Computed values

- CsO3Cl (#31), +3% equibiaxial strain in (100): LDA calculated band gap 4.62 eV